Relaxed structures from a DFT study of Pd on Al's site in Al7BN8 (Cm)

They can include metastable forms and reference structures, such as a clean host or a free molecule. Learned potentials proposed many of the starting structures, and made any amorphous part.

A periodic cell (Al41B6N48Pd, atomic moments summing to 2.4 μB), relaxed in r2SCAN with forces of up to 0.15 eV/Å left:
96
Lattice="9.7657 0 0.0055 4.8829 -9.1373 0.0027 -0.0177 0 -10.5579" pbc="T T T"
Al 4.975 -6.071 -10.553
Al 4.868 -3.044 -10.553
N 12.868 -6.079 -10.541
N 8.02 -3.024 -10.537
Al 9.893 -3.044 -10.532
Al 5.058 -0.013 -10.545
Al 7.366 -4.508 -9.65
N 5.285 -7.635 -9.633
Pd 7.395 -7.587 -9.589
N 10.364 -7.588 -9.627
Al 12.27 -7.579 -9.64
Al 2.482 -4.601 -9.643
N 10.37 -4.591 -9.629
N 5.489 -4.545 -9.636
N 5.504 -1.559 -9.626
Al 7.375 -1.554 -9.637
Al 2.486 -1.506 -9.633
N 10.375 -1.492 -9.63
Al 4.951 -4.586 -7.858
Al 9.837 -4.558 -7.853
Al 4.955 -1.521 -7.854
Al 4.924 -7.608 -7.828
Al 9.875 -7.639 -7.827
N 12.777 -7.493 -7.777
N 3.034 -4.704 -7.799
N 7.921 -4.454 -7.806
N 7.925 -1.654 -7.796
Al 9.842 -1.531 -7.849
N 3.039 -1.407 -7.791
N 7.982 -7.787 -7.562
N 5.542 -6.096 -6.991
Al 7.379 -6.081 -6.953
N 10.588 -6.086 -7.005
B 12.217 -6.093 -6.986
Al 2.501 -3.055 -6.982
N 5.708 -3.053 -7.015
B 7.337 -3.044 -6.996
N 10.427 -3.047 -6.992
N 0.827 0.001 -7.006
N 5.554 -0.025 -6.978
Al 7.387 -0.014 -6.969
B 2.464 -0.012 -6.945
N 12.749 -6.094 -5.391
N 7.866 -3.043 -5.409
N 2.982 -0.023 -5.356
Al 4.881 -6.094 -5.272
N 3.14 -3.051 -5.259
Al 5.014 -3.048 -5.258
Al 9.765 -3.045 -5.277
Al 4.883 -0.01 -5.265
N 8.022 -6.08 -5.232
Al 9.896 -6.09 -5.249
Al 0.133 -0.002 -5.249
N 8.025 -0.003 -5.247
N 5.502 -7.589 -4.354
Al 7.383 -7.581 -4.36
N 10.383 -7.642 -4.359
Al 12.264 -7.649 -4.363
N 5.497 -4.593 -4.359
Al 7.375 -4.585 -4.375
Al 2.501 -4.54 -4.37
N 10.388 -4.539 -4.36
Al 2.495 -1.576 -4.356
N 10.382 -1.553 -4.351
N 5.505 -1.507 -4.352
Al 7.383 -1.494 -4.363
Al 4.961 -7.621 -2.577
Al 9.842 -7.603 -2.583
N 7.928 -4.661 -2.553
Al 4.959 -4.55 -2.582
Al 9.845 -4.573 -2.585
Al 4.958 -1.536 -2.576
Al 9.846 -1.513 -2.575
N 12.812 -7.741 -2.52
N 7.926 -7.482 -2.525
N 3.046 -4.444 -2.528
N 3.041 -1.666 -2.525
N 7.931 -1.393 -2.522
N 10.605 -9.136 -1.751
B 7.347 -6.052 -1.753
N 5.548 -9.135 -1.714
Al 7.386 -9.136 -1.727
N 5.711 -6.082 -1.743
N 10.439 -6.09 -1.734
Al 12.273 -6.09 -1.711
B 2.461 -3.047 -1.719
N 5.549 -3.044 -1.71
Al 7.391 -3.034 -1.702
N 10.596 -3.045 -1.732
B 7.343 -0.001 -1.735
N 7.923 -5.92 -0.267
N 2.987 -3.058 -0.119
N 3.221 -0.127 -0.057
N 7.847 -0.007 -0.127
Al 9.797 -6.083 -0.013
Al 9.743 -0.019 -0.008

A periodic cell (Al41B6N48Pd, charge +2, atomic moments summing to 0.8 μB), relaxed in r2SCAN with forces of up to 0.23 eV/Å left:
96
Lattice="9.7657 0 0.0055 4.8829 -9.1373 0.0027 -0.0177 0 -10.5579" pbc="T T T"
Al 9.884 -9.105 -10.527
N 8.025 -3.085 -10.51
Al 9.911 -3.046 -10.539
N 3.139 -0.008 -10.518
Al 12.328 -7.643 -9.863
N 5.321 -7.587 -9.672
N 10.429 -7.55 -9.692
Al 2.508 -4.589 -9.652
Al 7.367 -4.647 -9.747
N 10.424 -4.584 -9.665
Al 7.369 -1.575 -9.68
N 5.491 -4.517 -9.632
Al 2.479 -1.455 -9.619
N 5.501 -1.521 -9.626
N 10.369 -1.482 -9.628
Pd 7.491 -7.424 -9.38
N 8.059 -5.33 -8.179
N 12.661 -7.787 -8.022
Al 4.714 -7.51 -7.941
Al 10.734 -7.508 -7.896
Al 9.784 -4.669 -7.941
Al 4.985 -1.466 -7.872
Al 9.82 -1.541 -7.891
Al 5 -4.527 -7.849
N 3.059 -4.643 -7.732
N 7.887 -1.728 -7.749
N 3.087 -1.466 -7.718
N 6.962 -8.295 -7.428
N 5.556 -8.987 -7.093
N 10.415 -9.081 -6.986
Al 7.204 -6.356 -6.959
N 5.399 -6.075 -6.997
N 10.357 -3.078 -7.043
N 5.735 -2.974 -6.964
Al 7.411 -0.09 -6.964
N 10.722 -5.949 -6.922
Al 2.447 -3.05 -6.94
B 7.203 -2.681 -6.761
B 2.776 -0.291 -6.809
B 12.177 -5.641 -6.729
N 12.748 -5.999 -5.352
N 7.844 -2.996 -5.42
N 12.901 -9.117 -5.252
Al 4.873 -6.052 -5.254
N 7.991 -6.131 -5.312
Al 9.758 -3.025 -5.298
N 3.052 -0.1 -5.337
Al 5.007 -9.087 -5.239
Al 9.829 -9.123 -5.238
Al 9.857 -6.072 -5.245
N 3.103 -3.039 -5.227
Al 4.971 -3.026 -5.206
N 5.51 -7.563 -4.374
Al 7.386 -7.606 -4.362
N 10.389 -7.607 -4.368
Al 12.258 -7.608 -4.358
N 5.503 -4.566 -4.365
Al 7.368 -4.608 -4.406
N 10.347 -4.513 -4.363
N 10.382 -1.521 -4.386
Al 2.462 -4.483 -4.284
Al 2.493 -1.583 -4.283
N 5.517 -1.489 -4.336
Al 7.385 -1.458 -4.306
Al 4.96 -7.612 -2.586
Al 9.857 -7.592 -2.581
N 7.941 -7.504 -2.571
N 7.927 -4.676 -2.586
Al 9.83 -4.559 -2.579
Al 4.976 -4.534 -2.579
Al 9.854 -1.497 -2.579
N 12.815 -7.722 -2.54
N 3.057 -4.399 -2.501
N 3.05 -1.641 -2.476
Al 4.965 -1.52 -2.548
N 7.941 -1.405 -2.524
N 5.716 -6.079 -1.788
B 7.352 -6.117 -1.809
N 10.45 -6.071 -1.753
N 5.565 -9.121 -1.74
Al 7.396 -9.096 -1.678
N 10.601 -9.126 -1.736
Al 12.281 -6.056 -1.726
Al 7.405 -3.058 -1.704
B 2.469 -3.015 -1.691
N 5.565 -3.033 -1.702
N 10.603 -3.024 -1.74
B 7.357 -0.032 -1.738
N 7.908 -6.048 -0.353
N 7.898 -0.068 -0.214
N 2.998 -3.012 -0.082
Al 4.918 -9.132 -0.03
Al 9.787 -6.068 -0.034
N 12.928 -6.055 -0.009
Al 5.03 -6.047 -0.038
Al 4.89 -3.018 0.004

A periodic cell (Al41B6N48Pd, charge +5), relaxed in r2SCAN with forces of up to 0.41 eV/Å left:
96
Lattice="9.7657 0 0.0055 4.8829 -9.1373 0.0027 -0.0177 0 -10.5579" pbc="T T T"
N 7.991 -9.122 -10.508
N 8.036 -3.054 -10.502
Al 9.916 -3.027 -10.535
Al 12.262 -7.644 -9.902
N 5.566 -7.557 -9.663
N 10.287 -7.534 -9.665
Al 7.34 -4.581 -9.744
N 10.454 -4.562 -9.666
Al 7.361 -1.552 -9.686
Al 2.538 -4.588 -9.641
N 5.481 -4.504 -9.628
Al 2.463 -1.475 -9.614
N 5.492 -1.507 -9.635
N 10.358 -1.451 -9.586
Pd 7.695 -7.396 -9.535
N 8.087 -5.441 -8.285
N 12.647 -7.812 -8.084
Al 4.673 -7.413 -8.005
Al 9.811 -4.707 -7.956
Al 10.711 -7.505 -7.871
Al 9.75 -1.648 -7.882
Al 5.018 -1.48 -7.873
Al 4.996 -4.513 -7.841
N 3.067 -4.655 -7.722
N 7.867 -1.74 -7.742
N 3.104 -1.481 -7.721
N 6.778 -8.485 -7.178
N 5.534 -8.931 -7.145
N 10.408 -9.081 -6.992
Al 7.206 -6.3 -6.978
N 5.412 -6.076 -7.005
N 10.351 -3.12 -7.033
N 5.736 -2.983 -6.956
Al 7.4 -0.097 -6.977
N 10.732 -5.956 -6.915
Al 2.441 -3.077 -6.927
B 2.83 -0.415 -6.754
B 12.178 -5.632 -6.713
B 7.189 -2.68 -6.741
N 12.749 -5.997 -5.353
N 7.837 -3 -5.414
N 12.861 -9.111 -5.257
Al 4.868 -6.051 -5.254
N 7.989 -6.131 -5.338
Al 9.749 -3.039 -5.289
N 3.072 -0.113 -5.337
Al 9.869 -9.118 -5.233
Al 9.86 -6.07 -5.24
N 3.097 -3.038 -5.222
Al 4.965 -3.032 -5.2
Al 4.909 -9.118 -5.125
N 5.514 -7.58 -4.396
Al 7.391 -7.591 -4.359
N 10.373 -7.601 -4.361
Al 12.234 -7.59 -4.355
N 5.504 -4.572 -4.365
Al 7.361 -4.61 -4.409
N 10.343 -4.514 -4.358
N 10.384 -1.53 -4.384
Al 2.462 -4.484 -4.272
Al 2.492 -1.607 -4.255
N 5.503 -1.492 -4.336
Al 7.365 -1.467 -4.3
N 12.819 -7.723 -2.551
Al 4.953 -7.611 -2.593
Al 9.862 -7.586 -2.576
N 7.931 -7.491 -2.562
N 7.936 -4.69 -2.565
Al 9.851 -4.554 -2.576
Al 4.975 -4.521 -2.585
Al 9.847 -1.503 -2.563
N 3.06 -4.389 -2.485
N 3.053 -1.633 -2.459
Al 4.969 -1.519 -2.55
N 7.943 -1.399 -2.525
B 7.322 -6.127 -1.862
N 5.717 -6.08 -1.803
N 10.474 -6.069 -1.753
B 7.369 -0.021 -1.759
N 5.555 -9.116 -1.739
Al 7.376 -9.102 -1.703
N 10.603 -9.118 -1.738
Al 12.307 -6.057 -1.735
B 2.471 -3.014 -1.688
N 5.569 -3.029 -1.701
Al 7.402 -3.045 -1.697
N 10.605 -3.017 -1.728
N 7.929 -5.932 -0.414
N 7.903 -0.045 -0.22
Al 9.838 -5.999 -0.061
N 2.997 -3 -0.076
Al 4.943 -9.103 -0.023
Al 9.903 -9.127 0
N 12.958 -6.079 0.006
Al 5.066 -6.035 -0.047
Al 4.891 -3.009 -0.004

A periodic cell (Al41B6N48Pd, charge +4, atomic moments summing to 0.7 μB), relaxed in r2SCAN with forces of up to 0.16 eV/Å left:
96
Lattice="9.7657 0 0.0055 4.8829 -9.1373 0.0027 -0.0177 0 -10.5579" pbc="T T T"
N 7.981 -9.117 -10.506
Al 9.876 -9.118 -10.547
N 8.029 -3.064 -10.506
Al 9.912 -3.031 -10.536
Al 12.27 -7.646 -9.893
N 5.527 -7.562 -9.666
N 10.314 -7.537 -9.661
Al 7.344 -4.598 -9.75
N 10.444 -4.57 -9.667
Al 7.363 -1.559 -9.678
Al 2.53 -4.585 -9.638
N 5.481 -4.507 -9.629
Al 2.461 -1.466 -9.606
N 5.49 -1.506 -9.631
N 10.358 -1.465 -9.604
Pd 7.626 -7.402 -9.488
N 8.071 -5.429 -8.267
N 12.649 -7.81 -8.076
Al 4.691 -7.467 -7.972
Al 9.798 -4.693 -7.954
Al 10.721 -7.507 -7.866
Al 9.783 -1.591 -7.878
Al 5.006 -1.475 -7.868
Al 4.994 -4.517 -7.842
N 3.062 -4.647 -7.721
N 7.877 -1.736 -7.744
N 3.096 -1.468 -7.71
N 6.829 -8.42 -7.269
N 5.518 -8.956 -7.105
N 10.411 -9.082 -6.984
Al 7.196 -6.327 -6.976
N 5.401 -6.078 -7.006
N 10.35 -3.103 -7.041
N 5.738 -2.981 -6.958
Al 7.404 -0.098 -6.969
N 10.727 -5.949 -6.917
Al 2.441 -3.063 -6.927
B 2.81 -0.364 -6.757
B 12.175 -5.628 -6.715
B 7.196 -2.677 -6.747
N 12.748 -5.996 -5.354
N 7.842 -3.001 -5.418
N 12.882 -9.113 -5.257
Al 4.869 -6.054 -5.254
N 7.989 -6.134 -5.34
Al 9.755 -3.031 -5.294
N 3.073 -0.114 -5.324
Al 4.96 -9.107 -5.204
Al 9.856 -9.128 -5.226
Al 9.859 -6.073 -5.24
N 3.101 -3.04 -5.22
Al 4.97 -3.03 -5.2
N 5.514 -7.576 -4.391
Al 7.389 -7.601 -4.368
N 10.381 -7.605 -4.361
Al 12.245 -7.602 -4.36
N 5.505 -4.573 -4.366
Al 7.364 -4.612 -4.413
N 10.344 -4.515 -4.361
N 10.385 -1.525 -4.386
Al 2.462 -4.483 -4.273
Al 2.494 -1.6 -4.263
N 5.518 -1.496 -4.331
Al 7.38 -1.459 -4.303
Al 4.955 -7.614 -2.601
Al 9.862 -7.588 -2.579
N 7.935 -7.494 -2.57
N 7.933 -4.689 -2.576
Al 9.845 -4.554 -2.579
Al 4.977 -4.526 -2.585
Al 4.971 -1.521 -2.55
Al 9.851 -1.5 -2.577
N 12.818 -7.723 -2.548
N 3.06 -4.392 -2.485
N 3.054 -1.632 -2.458
N 7.943 -1.402 -2.52
B 7.333 -6.124 -1.852
N 5.717 -6.082 -1.799
N 10.469 -6.069 -1.752
B 7.369 -0.025 -1.753
N 5.558 -9.117 -1.743
Al 7.379 -9.097 -1.701
N 10.601 -9.12 -1.731
Al 12.302 -6.059 -1.734
Al 7.402 -3.052 -1.702
B 2.467 -3.012 -1.689
N 5.567 -3.032 -1.699
N 10.603 -3.019 -1.73
N 7.924 -5.973 -0.397
N 7.905 -0.05 -0.217
Al 9.827 -6.017 -0.057
N 2.996 -2.999 -0.072
Al 4.942 -9.119 -0.03
N 12.951 -6.075 0.006
Al 5.057 -6.033 -0.047
Al 4.889 -3.009 0

A periodic cell (Al41B6N48Pd, charge -1), relaxed in r2SCAN with forces of up to 0.29 eV/Å left:
96
Lattice="9.7657 0 0.0055 4.8829 -9.1373 0.0027 -0.0177 0 -10.5579" pbc="T T T"
Al 4.997 -6.112 -10.513
N 12.888 -6.083 -10.546
Al 4.871 -3.055 -10.545
N 8.012 -3.057 -10.536
Al 9.89 -3.058 -10.534
N 3.133 -0.02 -10.533
Al 4.998 -0.013 -10.544
N 5.526 -7.692 -9.747
N 10.334 -7.595 -9.67
Al 12.214 -7.562 -9.678
Al 7.378 -1.561 -9.653
Al 7.372 -7.675 -9.607
Al 2.479 -4.604 -9.641
N 5.474 -4.553 -9.624
N 10.361 -4.604 -9.634
Al 7.353 -4.544 -9.634
N 5.506 -1.554 -9.645
Al 2.501 -1.503 -9.637
N 10.387 -1.522 -9.643
Al 9.871 -7.599 -7.86
Al 9.799 -4.524 -7.856
Al 4.992 -1.519 -7.861
Al 9.848 -1.49 -7.867
Pd 4.641 -7.889 -7.798
N 7.961 -7.751 -7.782
N 12.48 -7.288 -7.847
N 3.006 -4.656 -7.8
Al 4.932 -4.61 -7.835
N 7.899 -4.441 -7.796
N 7.915 -1.657 -7.807
N 3.106 -1.422 -7.808
N 10.438 -9.131 -6.992
Al 12.272 -9.119 -7.012
Al 7.358 -6.125 -6.965
N 10.508 -6.025 -6.987
B 12.126 -6.016 -7.019
B 7.327 -3.067 -7
Al 2.501 -3.022 -6.983
N 5.711 -3.044 -7.012
N 10.421 -3.024 -7
N 1.032 -0.116 -6.96
B 2.552 -0.025 -6.985
N 5.554 -6.024 -6.907
N 12.727 -6.066 -5.378
N 7.87 -3.048 -5.399
N 3.046 -0.002 -5.353
Al 5.07 -9.12 -5.264
Al 9.8 -9.131 -5.266
N 12.939 -9.116 -5.284
Al 4.869 -6.08 -5.262
N 3.141 -3.038 -5.252
Al 5.022 -3.046 -5.257
Al 9.77 -3.039 -5.285
N 8.02 -6.093 -5.231
Al 9.882 -6.076 -5.236
Al 7.392 -7.583 -4.351
Al 12.277 -7.628 -4.375
Al 7.37 -4.602 -4.364
Al 2.498 -4.527 -4.363
Al 2.515 -1.55 -4.36
N 5.528 -1.496 -4.357
Al 7.406 -1.484 -4.386
N 10.395 -1.548 -4.355
N 5.51 -7.582 -4.337
N 10.399 -7.628 -4.349
N 5.494 -4.576 -4.324
N 10.381 -4.526 -4.344
Al 4.965 -7.632 -2.565
Al 9.846 -7.605 -2.575
Al 4.96 -4.556 -2.56
Al 9.838 -4.576 -2.576
Al 4.969 -1.537 -2.583
Al 9.848 -1.52 -2.584
N 12.81 -7.742 -2.522
N 7.93 -7.495 -2.503
N 7.924 -4.695 -2.514
N 3.042 -4.438 -2.517
N 3.052 -1.655 -2.516
N 7.932 -1.403 -2.532
N 5.71 -6.092 -1.726
B 7.337 -6.099 -1.7
N 10.429 -6.088 -1.717
Al 12.271 -6.089 -1.708
B 2.466 -3.054 -1.715
N 5.55 -3.042 -1.704
Al 7.39 -3.048 -1.703
N 10.596 -3.05 -1.733
N 0.665 -0.019 -1.73
Al 2.504 -0.008 -1.692
N 5.713 -0.003 -1.745
B 7.342 -0.002 -1.721
N 7.859 -6.098 -0.11
N 2.991 -3.055 -0.122
N 7.86 -0.005 -0.135
Al 9.751 -6.094 -0.003
Al 9.762 -0.029 0

A periodic cell (Al41B6N48Pd, charge -1, atomic moments summing to 1.6 μB), relaxed in r2SCAN with forces of up to 0.31 eV/Å left:
96
Lattice="9.7657 0 0.0055 4.8829 -9.1373 0.0027 -0.0177 0 -10.5579" pbc="T T T"
Al 4.872 -3.044 -10.553
Al 5.01 -6.095 -10.529
N 12.894 -6.082 -10.534
N 8.014 -3.047 -10.533
Al 9.891 -3.045 -10.53
N 3.147 -0.02 -10.54
Al 5.009 -0.009 -10.543
N 5.585 -7.649 -9.77
N 10.331 -7.586 -9.666
Al 12.211 -7.553 -9.655
Al 7.411 -7.659 -9.625
Al 2.481 -4.597 -9.64
N 10.366 -4.593 -9.631
N 5.478 -4.539 -9.637
Al 7.357 -4.536 -9.64
Al 7.386 -1.551 -9.644
Al 2.501 -1.495 -9.637
N 5.512 -1.549 -9.644
N 10.384 -1.505 -9.635
Al 4.923 -4.597 -7.861
Al 9.796 -4.533 -7.855
Al 4.987 -1.524 -7.86
Pd 4.684 -7.825 -7.831
N 7.965 -7.764 -7.787
Al 9.885 -7.612 -7.848
N 12.438 -7.345 -7.796
N 3.004 -4.67 -7.8
N 7.896 -4.441 -7.8
N 7.92 -1.644 -7.799
Al 9.853 -1.517 -7.849
N 3.099 -1.433 -7.813
Al 12.264 -9.104 -6.982
Al 7.374 -6.135 -6.986
N 5.546 -6.043 -6.963
N 10.496 -6.025 -6.981
B 12.111 -6.041 -7.013
N 5.709 -3.055 -7.015
B 7.326 -3.063 -7
Al 2.498 -3.033 -6.983
N 10.42 -3.046 -6.992
B 2.53 -0.042 -6.983
N 5.541 -0.014 -6.982
N 1.012 -0.159 -6.937
N 12.724 -6.075 -5.378
N 7.868 -3.051 -5.397
N 3.039 -0.009 -5.351
N 12.919 -9.129 -5.253
Al 4.859 -6.098 -5.282
N 3.136 -3.044 -5.252
Al 5.014 -3.047 -5.261
Al 9.767 -3.044 -5.277
Al 0.164 0.001 -5.272
Al 4.909 -0.003 -5.263
N 8.004 -6.095 -5.242
Al 9.87 -6.08 -5.234
N 5.503 -7.59 -4.352
Al 7.385 -7.59 -4.359
Al 12.269 -7.633 -4.365
N 5.49 -4.59 -4.352
Al 7.368 -4.603 -4.369
Al 2.495 -4.534 -4.361
Al 2.505 -1.554 -4.361
N 5.521 -1.506 -4.35
Al 7.398 -1.491 -4.372
N 10.39 -7.631 -4.346
N 10.378 -4.535 -4.342
N 10.387 -1.556 -4.342
Al 4.967 -7.627 -2.576
Al 9.846 -7.601 -2.573
Al 4.961 -4.555 -2.577
Al 9.84 -4.573 -2.573
Al 4.967 -1.535 -2.58
Al 9.846 -1.516 -2.575
N 12.812 -7.739 -2.515
N 7.929 -7.489 -2.509
N 7.925 -4.688 -2.52
N 3.044 -4.436 -2.516
N 3.05 -1.652 -2.516
N 7.932 -1.398 -2.519
N 10.603 -9.136 -1.739
B 12.233 -9.132 -1.712
N 5.713 -6.084 -1.742
B 7.341 -6.09 -1.708
N 10.436 -6.085 -1.717
Al 12.278 -6.088 -1.701
B 2.467 -3.049 -1.715
N 5.551 -3.043 -1.712
Al 7.391 -3.043 -1.7
N 10.597 -3.047 -1.727
N 0.669 -0.01 -1.731
Al 2.508 -0.003 -1.695
N 12.757 -9.126 -0.112
N 7.878 -6.078 -0.123
N 2.991 -3.049 -0.121
Al 9.762 -6.08 -0.005
Al 0.019 -0.003 -0.003

A periodic cell (Al41B6N48Pd, charge +1), relaxed in r2SCAN with forces of up to 0.23 eV/Å left:
96
Lattice="9.7657 0 0.0055 4.8829 -9.1373 0.0027 -0.0177 0 -10.5579" pbc="T T T"
Al 5.017 -6.09 -10.531
N 12.905 -6.099 -10.52
N 8.014 -3.053 -10.528
Al 9.891 -3.064 -10.539
N 3.158 -0.03 -10.546
Al 5.02 -0.026 -10.541
N 5.602 -7.698 -9.712
Al 12.201 -7.57 -9.694
Al 2.509 -1.51 -9.65
Al 7.462 -7.675 -9.642
N 10.347 -7.597 -9.629
Al 2.474 -4.601 -9.64
N 5.48 -4.552 -9.627
N 10.36 -4.604 -9.623
Al 7.36 -4.54 -9.641
N 5.506 -1.565 -9.635
Al 7.376 -1.562 -9.647
N 10.39 -1.522 -9.641
Pd 4.734 -7.734 -7.898
Al 4.9 -4.56 -7.87
Al 9.845 -1.568 -7.879
Al 4.975 -1.524 -7.861
N 7.939 -7.76 -7.792
Al 9.841 -7.612 -7.835
N 2.996 -4.667 -7.789
Al 9.803 -4.545 -7.849
N 7.882 -4.447 -7.784
N 7.933 -1.61 -7.81
N 3.078 -1.415 -7.808
N 12.587 -7.328 -7.727
N 5.476 -6.069 -6.973
Al 7.362 -6.135 -6.988
N 10.519 -6.053 -6.985
B 12.134 -6.003 -6.955
N 5.707 -3.061 -7.004
B 7.316 -3.092 -6.966
Al 2.492 -3.028 -6.971
N 10.417 -3.046 -6.983
N 0.956 -0.089 -7.02
B 2.534 -0.029 -7.017
N 5.533 0 -6.987
Al 7.351 -0.025 -6.944
N 12.704 -6.068 -5.373
N 7.855 -3.051 -5.398
N 2.995 -0.009 -5.39
Al 5.034 -9.131 -5.251
N 12.918 -9.126 -5.252
N 7.983 -6.096 -5.258
Al 9.754 -3.049 -5.271
Al 4.883 -0.002 -5.26
Al 4.827 -6.092 -5.239
Al 9.859 -6.084 -5.233
N 3.131 -3.046 -5.248
Al 5.005 -3.045 -5.244
N 5.492 -7.586 -4.358
Al 7.377 -7.587 -4.358
Al 12.244 -7.637 -4.356
N 5.489 -4.597 -4.353
Al 7.368 -4.607 -4.358
Al 2.501 -1.559 -4.361
N 5.508 -1.498 -4.353
Al 7.387 -1.492 -4.36
N 10.383 -1.55 -4.363
N 10.367 -7.635 -4.347
Al 2.475 -4.522 -4.347
N 10.36 -4.539 -4.342
Al 4.956 -7.635 -2.577
Al 9.841 -7.607 -2.565
Al 4.957 -4.561 -2.57
Al 9.833 -4.585 -2.567
Al 4.963 -1.54 -2.576
Al 9.849 -1.522 -2.582
N 12.806 -7.746 -2.515
N 7.925 -7.494 -2.513
N 7.917 -4.705 -2.514
N 3.041 -4.445 -2.512
N 3.046 -1.659 -2.522
N 7.932 -1.397 -2.514
N 5.712 -6.106 -1.73
B 7.345 -6.103 -1.718
N 10.435 -6.095 -1.704
Al 12.276 -6.091 -1.698
B 2.464 -3.057 -1.718
N 5.551 -3.051 -1.713
Al 7.39 -3.052 -1.697
N 10.595 -3.052 -1.734
N 0.676 -0.008 -1.729
Al 2.518 -0.012 -1.705
N 5.725 -0.004 -1.736
B 7.344 -0.003 -1.738
N 12.766 -9.134 -0.095
N 7.872 -6.098 -0.113
N 2.99 -3.063 -0.12
Al 9.764 -6.087 0.003
Al 4.887 -3.055 -0.001
Al 9.781 -0.058 -0.022

A periodic cell (Al41B6N48Pd, charge +1, atomic moments summing to 1.6 μB), relaxed in r2SCAN with forces of up to 0.21 eV/Å left:
96
Lattice="9.7657 0 0.0055 4.8829 -9.1373 0.0027 -0.0177 0 -10.5579" pbc="T T T"
N 12.889 -6.085 -10.538
Al 9.889 -3.057 -10.537
N 8.012 -3.049 -10.531
N 3.131 -0.011 -10.538
Al 5.002 -0.013 -10.544
N 5.512 -7.673 -9.759
Al 12.206 -7.571 -9.71
Al 7.364 -1.561 -9.652
Al 7.409 -7.658 -9.644
N 10.343 -7.592 -9.641
Al 2.476 -4.598 -9.647
N 10.362 -4.6 -9.628
N 5.48 -4.547 -9.628
Al 7.362 -4.536 -9.642
N 5.491 -1.553 -9.634
Al 2.498 -1.497 -9.646
N 10.38 -1.507 -9.636
Al 9.833 -7.615 -7.853
Al 4.925 -4.559 -7.863
Al 9.821 -4.551 -7.855
Al 9.832 -1.573 -7.876
Al 4.97 -1.517 -7.858
Pd 4.849 -7.712 -7.844
N 7.916 -7.75 -7.789
N 12.62 -7.378 -7.815
N 3.018 -4.677 -7.795
N 7.903 -4.44 -7.79
N 7.925 -1.625 -7.81
N 3.065 -1.402 -7.795
N 10.419 -9.13 -6.991
Al 7.4 -6.104 -6.966
N 10.559 -6.072 -7.002
B 12.179 -6.026 -6.98
B 7.329 -3.072 -6.977
N 10.426 -3.051 -6.986
Al 2.502 -3.034 -6.973
N 5.712 -3.049 -7.007
N 0.947 -0.109 -6.959
B 2.537 -0.023 -6.979
Al 7.361 -0.016 -6.97
N 5.545 -6.024 -6.919
N 12.733 -6.077 -5.392
N 7.866 -3.046 -5.402
N 3.011 -0.003 -5.385
Al 9.78 -9.134 -5.26
N 12.92 -9.123 -5.266
Al 9.763 -3.051 -5.272
N 3.141 -3.044 -5.252
Al 4.857 -6.081 -5.22
N 8.019 -6.091 -5.242
Al 9.892 -6.088 -5.238
Al 5.016 -3.042 -5.248
Al 0.142 -0.001 -5.215
Al 7.391 -7.582 -4.353
Al 12.258 -7.636 -4.36
Al 7.382 -4.6 -4.356
Al 2.492 -4.525 -4.357
Al 2.512 -1.558 -4.358
N 10.392 -1.558 -4.355
N 5.512 -1.494 -4.356
Al 7.388 -1.491 -4.368
N 5.505 -7.587 -4.348
N 10.385 -7.635 -4.349
N 5.503 -4.582 -4.343
N 10.379 -4.54 -4.348
Al 4.958 -7.629 -2.572
Al 9.843 -7.603 -2.571
Al 9.84 -4.581 -2.572
Al 4.959 -4.55 -2.57
Al 4.965 -1.535 -2.578
Al 9.847 -1.524 -2.58
N 12.807 -7.742 -2.519
N 7.927 -7.489 -2.51
N 7.925 -4.698 -2.513
N 3.043 -4.439 -2.519
N 3.048 -1.654 -2.518
N 7.93 -1.396 -2.524
N 5.712 -6.093 -1.74
B 7.343 -6.095 -1.72
N 10.43 -6.091 -1.71
Al 12.269 -6.084 -1.71
B 2.462 -3.049 -1.719
N 5.55 -3.043 -1.708
Al 7.389 -3.047 -1.701
N 10.596 -3.049 -1.732
N 0.669 -0.01 -1.734
Al 2.51 -0.006 -1.705
N 5.715 0 -1.74
B 7.337 -0.002 -1.735
N 7.861 -6.094 -0.112
N 2.987 -3.051 -0.117
N 7.862 -0.003 -0.117
Al 5.008 -6.065 0.001
Al 9.759 -6.086 -0.002
Al 4.883 -3.046 0.003
Al 9.75 -0.056 -0.036
